Simulation summary

With GGA-PBE, we obtain for a neutral v_O center (next to 1 Nb) in NbO6Pb2Sc (Amm2, no. 38) (30-atom cell, from the pure elements) (remark: doubtful: it includes the strain energy of another functional's geometry) a formation energy E_f of 4.9 eV.

With GGA-PBE, we obtain for Se substituting for N (site 4 of 6) in HfZr4TiN6 (Cm) (16.7% Se) a N(E) within ~0.4 eV of E_F of 0.392 states/eV per atom.

Calculations on AlGaIn2O6 (R3, no. 146) with HSE06@PBE yield a calculated largest gap near E_F of 3.482 eV and a calculated highest occupied to lowest unoccupied eigenvalue gap of 3.482 eV.

With GGA-PBEsol, we obtain for Co2NiSi6(100) surface (I4/mmm, no. 139) (5.6 Å film) a N(E) within ~0.2 eV of E_F of 0.433 states/eV per atom.

Calculations on CrFe2S4Ti (P2/m, no. 10) with DFT-LDA yield a total magnetic moment per atom of 1.0 Bohr magnetons per atom.

Calculations on a (010)-oriented film of CoFe3 (about 8 Å thick ({110} on the underlying cubic axes), with Mn for the outermost Co) with r²SCAN yield a calculated bandgap of 0.0 eV.

With rSCAN, we obtain for In2Se2Te2Zn (Fmm2, no. 42) (remark: doubtful: it includes the strain energy of another functional's geometry) an E_f of -0.6 eV/atom.

Calculations on the (001) surface of B20 RhSi (P213) (4.7 Å film) with HSE yield an electron work function of 4.8 eV.